According to r²SCAN, lanthanum lutetium tungsten oxide (LaLuW2O8) (space group C2) has a mean interatomic distance between lutetium and its 8 nearest neighbouring atoms of 2.346 Å and a mean interatomic distance between lanthanum and its 8 nearest neighbouring atoms of 2.483 Å.